Task: estimate the LC-ωPBE result for trigonal As2Na2Th (P-3m1, #164) (+2.4% biaxial strain in the (11-20) plane).
Answer: calculated Eg (direct) 6.410 eV, energy relative to the unstrained structure 9.025 meV atom⁻¹ and mean in-plane stress (negative in compression) 2.231 GPa